First-principles data

| compound | symmetry | theory | result |
|---|---|---|---|
| Li2MgGa2 | R-3m, No. 166 | phonons alone in r2SCAN, at 300 K | mean free path of electrons at 300 K in r2SCAN 7.5 nm |
| RaSrSb | I4/mmm, No. 139 | linear response in PBEsol | electron-phonon coupling λ 0.23 |